Within HSE06, O interstitial near the amorphous Al₂O₃/amorphous InGa₃Zn₂O₈ interface (1.9 Å into the amorphous InGa3Zn2O8 from interface 1, bonded to 2 Ga + 1 Zn at charge +1, bonded to 1 Ga + 1 In + 1 Zn at charge -2) (remark: one site in one model; the defect moves or rebonds away from this site; this method missed its lab check; includes rebonding) is found to have a mass-weighted displacement ΔQ between the charge states (+1/0) of 5.4 amu^½ Å.
Ni on Al's site in alpha-Al2O3 (space group R-3c) (charge -1, spin 1, about C3 symmetry, nucleus: Al with 6 O at 1.89 to 1.94 Å, 2.62 Å from the atom with the most spin) was studied in r²SCAN on HSE06 geometries, where its quadrupole coupling eQVzz/h of ²⁷Al equals 1.26 MHz and its net spin on the atom (in its Voronoi cell) equals -0.002 electrons.
CH₃CH(CH₃)OH* → CH₃C(CH₃)OH* + H* on Rh(111) already carrying 3.0 × 10¹⁴ CH₂CHCH₂/cm² (surface cell area 1.01 nm²) was studied in harmonic transition-state theory on r²SCAN+rVV10//rev-vdW-DF2 (remark: the same calculation in rev-vdW-DF2 missed its lab check on clean surfaces' barriers; the slab's lower magnetic state isn't used; may be too fast, as any rise to the separated fragments isn't counted), where its log10 of the forward rate constant in s⁻¹ (200 °C) equals 2.8, its log10 of the forward rate constant in s⁻¹ (300 °C) equals 4.4, its log10 of the forward rate constant in s⁻¹ (400 °C) equals 5.5 and its log10 of the reaction probability per collision from the gas (300 °C, if the layer doesn't block it) equals -5.0.
an added sulfur atom in amorphous Ta₄N₅ (mean of the values at each cell's most stable position) was studied in r²SCAN (remark: a most stable site has a host atom moved to another place, and a lower one may have been missed; a learned potential made the glass), where its distance from S to the nearest host atom equals 2.42 Å and its coordination number of S equals 5.3.
Sr replacing Te (Sr(Te)) in paratellurite (TeO₂) (using elemental reference phases for the atomic chemical potentials) was studied in r²SCAN with HSE06 band edges (remark: not converged with the cell's size; not checked against measurements), where its formation energy with Fermi level in mid gap equals -4.56 eV and its most stable charge with Fermi level in mid gap equals -2 e.
Within RPBE//rev-vdW-DF2, the reaction Hf(NH3)F3* → Hf(NH3)F2* + F* on Hf/N-terminated HfN(100) (remark: this method puts whole depositions too far uphill) is found to have a reaction energy (each species adsorbed separately) of -0.15 eV.
Within rev-vdW-DF2, CoF₂ on the Co/Si-terminated (110) surface of CoSi₂ (remark: some starts fell apart, so it may be short-lived) is found to have a shortest bond from adsorbate Co to surface Si of 2.21 Å, a shortest bond from adsorbate Co to surface Co of 2.44 Å, a shortest bond from adsorbate F to surface Co of 2.05 Å and a Co-F bond length within the adsorbate of 1.86 Å.
Within harmonic transition-state theory on r²SCAN+rVV10//rev-vdW-DF2, the reaction Ti(N(CH3)2)2Cl2* + Si* → Ti(N(CH3)2)2Cl* + SiCl* on Si-terminated C54-TiSi2(111) precovered with 8.8 Si per nm² (surface cell area 1.82 nm²) (remark: the same calculation in rev-vdW-DF2 missed its lab check on clean surfaces' barriers; the search may have missed a lower arrangement of the layer; the barrier may be too low, as DFT didn't follow the whole path; may be too fast, as any rise to the separated fragments isn't counted) is found to have a log10 of the forward rate constant in s⁻¹ (200 °C, per site at unit coverages) of 9.0, a log10 of the forward rate constant in s⁻¹ (300 °C, per site at unit coverages) of 9.3 and a log10 of the forward rate constant in s⁻¹ (400 °C, per site at unit coverages) of 9.5.
wurtzite ZnO with 4.17% Li and 4.17% Al on the cation sublattice (zero external stress, single Zn₄₄Li₂Al₂O₄₈ SQS cell, concerted ferroelectric switching via layered hexagonal geometry) was studied in r²SCAN (remark: the same calculation in r2SCAN+rVV10 missed its lab check; real films switch at far lower fields), where its intrinsic coercive field from the path's steepest slope (forward) equals 18.8 MV/cm and its intrinsic coercive field from the path's steepest slope (backward) equals 18.6 MV/cm.
Within RPBE, Sn at the Σ11 (113)[1-10] symmetric tilt grain boundary in bcc Mo (one solute atom per 0.99 nm²) (remark: the same calculation in r2SCAN missed its lab check) is found to have a segregation energy from a substitutional site in bulk Mo (negative if bound) (most stable site) of -1.27 eV.
Ga on Sn's site in free-standing monolayer SnSe (puckered) was studied in HSE06 (remark: such values missed their lab check), where its transition level above valence band (+1/-1) equals 0.79 eV, its transition level below conduction band (+1/-1) equals 0.81 eV and its transition level relative to the vacuum level (+1/-1) equals -3.98 eV.
Within HSE06, interstitial Co in cubic Y2O3 (space group Ia-3) (in the lowest form on its migration path) (remark: not checked against measurements) is found to have a relaxation volume (charge +1, Fermi level at the valence band top) of 4.4 Å³ and a relaxation volume (charge +1, Fermi level at the conduction band bottom) of 9.0 Å³.
interstitial O in amorphous In-Ga-Zn oxide (In:Ga:Zn = 5:1:6) was studied in DD-PBE0 (remark: a learned potential made the glass; not checked against measurements, and a related check on crystals missed), where its standard deviation over sites of the transition level (0/-2) equals 0.14 eV and its standard deviation over sites of the transition level above valence band (0/-2) equals 0.13 eV.
The reaction SiH3CH3(g) → SiH2CH3* + H* (dissociative adsorption) at the two atoms of one dimer (bare Si and bare Si) on otherwise H-terminated 3C-SiC(001)-(2×1) surface (1.52 nm² surface cell) was studied in r²SCAN+rVV10, where its length of the new Si-Si bond in the product equals 2.38 Å and its length of the new H-Si bond in the product equals 1.49 Å.
Within RPBE ΔSCF on r²SCAN+rVV10 geometries, an O atom (bonded to S, and to Ti of the surface; one of 2 alike) of intact adsorbed SO2 on bare TiN (100) substrate (coverage 0.86 × 10¹⁴ cm⁻²) (remark: its lab check passed, but had no case like this) is found to have a core-level O 1s binding energy (from the Fermi level, calibrated to one measured line) of 530.83 eV.
Within DD-r²SCAN, the Si–vacancy pair (V(Ge)–Si(Ge)) in diamond-cubic Ge (net magnetization 2 μB (q = -2), 1 μB (q = -3)) (remark: the spin is unsure; the pair isn't bound at some charges; depends on the cell's size; such values missed their lab check) is found to have a relaxation energy (charge -2, from the geometry of charge -3) of 0.05 eV, a Huang Rhys factor (charge -2, from the geometry of charge -3) of 5.0, an effective phonon energy (charge -2, along the -2/-3 configuration coordinate) of 10 meV, a relaxation energy (charge -3, from the geometry of charge -2) of 0.07 eV, a Huang Rhys factor (charge -3, from the geometry of charge -2) of 6.1 and an effective phonon energy (charge -3, along the -2/-3 configuration coordinate) of 11 meV.